Calculated properties

formula; symmetry; functional; mean free path of conduction electrons at 300 K with the r2SCAN meta-GGA [nm]
Ti6Os5Zn; P4/mmm; phonons alone in r²SCAN, at 300 K; 36.3